Calculated properties

crystal, space group, method, result
monoclinic RbK2TlI4, No. 10, vdW-DF-cx, lowest zone-centre optic mode frequency (negative when imaginary) 21.08 cm-1
orthorhombic Y2BC3, No. 44, MACE-MPA-0 (machine-learned potential), highest Gamma-point phonon wavenumber of the calculated cell 665.6 cm-1